First-principles data

crystal, symmetry, system, theory, remark, result
Cu₂AgPd₃, P3̄m1, "(101̄0) facet, 9.4-Å-thick slab", DFT-HSE06, doubtful: it includes the strain energy of another functional's geometry, surface energy 1.37 J/m²
TiWCr2N2, P4mm, "O substituting for N (next to 1 Cr, 1 Ti and 4 W), 1 in 8", DFT-PBEsol, -, substitution energy -0.45 eV
Ti4Ir2Co, R-3m, "(0001) surface, 13.8 Å film", BEEF-vdW, doubtful: it includes the strain energy of another functional's geometry, surface energy 1.44 J/m²
MoWCr₂N₄, P3m1, -, HSE12, -, density of states within about 0.4 eV of the Fermi level 0.276 states/eV per atom
ScNbO4, Pnc2, "Sb substituting for Nb, 1 in 8", DFT (LDA), doubtful: it includes the strain energy of another functional's geometry, substitution energy 5.58 eV
AuPdCa₂, -, "(110)-oriented film, ca. 10 Å thick, outermost calcium exchanged for barium", HSE12, -, work function 1.99 eV
In₃Sc₂La, P4/mmm, -, DFT-PBEsol, -, lowest optical phonon at the zone centre (negative if imaginary) 72.44 cm⁻¹
La2Ir3CuAl4, C222, "Ga substituting for Al (site 2 of 3), 1 in 12", DFT-PBEsol, -, density of states within about 0.4 eV of the Fermi level 0.635 states/eV per atom
ScIn2CrO6, R3, -, AM05, -, volume 11.6 Å³ per atom
Ir, -, "(0001)-oriented film, ca. 13 Å thick, outermost iridium exchanged for ruthenium", DFT-HSE06, -, theoretical band gap 0.00 eV
Sc₂YGdO₆, Pmn2₁, -, SevenNet-l3i5+D3(BJ) (machine-learned potential), -, formation energy -3.62 eV per atom
In6AsP5, P31m, -, DFT (LDA), doubtful: it includes the strain energy of another functional's geometry, energy of mixing from InP and InAs in the P63mc structure 1.454 meV/atom
AlCa₂O₄, I4/mmm, "Caᵢ⁰, 35 atoms per supercell, pure elements as reference", DFT-HSE06, doubtful: it includes the strain energy of another functional's geometry, formation energy -5.30 eV
SnCaSr, F4̄3m, "(110) facet, 10.9-Å-thick slab", DFT-HSE06, -, electron affinity 2.58 eV
MnKTe₂, I4̄m2, "(100) facet, 4.3-Å-thick slab", DFT-HSE06, -, net magnetic moment 1.00 μB per atom
NiIr₂O₆, P4₂/mnm, "(001) facet, 4.6-Å-thick slab", BEEF-vdW, doubtful, density of states within about 0.2 eV of the Fermi level 0.705 states/eV per atom; spin polarisation near the Fermi level 86.83 %; largest spin moment on one atom 0.819 μB
WAs₂, C2/m, -, OFR2, -, density of states within about 0.4 eV of the Fermi level 0.405 states/eV per atom
PtCaF₆, R3̄, "Cd(Ca), 1 in every 4 substituted", DFT-HSE06, -, substitution energy 5.44 eV
SnTeS4, -, "neutral Te vacancy in a sheet, 36-atom cell, from the pure elements", rev-vdW-DF2, doubtful: it includes the strain energy of another functional's geometry, formation energy 3.54 eV
CaScSe2, P4/nmm, -, PET-MAD-S 1.6 (machine-learned potential), -, formation energy -2.01 eV per atom
Sc₉Mg₃O₂, P3̄m1, "Ca(Mg) (site 2 of 2), 1 in every 6 substituted", DFT-HSE06, doubtful: it includes the strain energy of another functional's geometry, substitution energy 1.92 eV
Cr₄Mo₃V₂, P3̄m1, "(101̄0) facet, 3.6-Å-thick slab", DFT-r2SCAN, -, mean distance to the nearest neighbour 2.270 Å; distance between the film's outermost nuclei 2.231 Å; shortest distance between two atoms 2.052 Å
Pd2Au2AgCu2, C2/m, "(001) surface, 5.9 Å film", DFT-PBEsol, doubtful, density of states within about 0.2 eV of the Fermi level 0.367 states/eV per atom
CrRbCl₃, P1̄, "V(Cr)⁰ (4-fold site), 30 atoms per supercell, pure elements as reference", MACE-MPA-0 (machine-learned potential), not the ground state, formation energy -0.55 eV